Computed values

| formula | space group | theory | result |
|---|---|---|---|
| LiScAs2O7 | C2 | LDA | theoretical minimum direct band gap 3.669 eV |
| Mg1 O6 Zn5 | R3, rhombohedral | MACE-MPA-0 (machine-learned potential) | atomic volume 12.4 A^3/atom |